We ran DFT (r2SCAN) on L12 Cu3Au in Pm-3m and found that its density of states within about 0.2 eV of the Fermi energy is 0.282 states/eV per atom and its mean magnitude of the group velocity on the Fermi surface is 9.079 10⁵ m/s.